Calculations on Ta2MoO8 (Cmm2) (+2.4% biaxial strain in the (100) plane) with r2SCAN meta-GGA (remark: doubtful) yield an electron effective mass of 3.63 m0.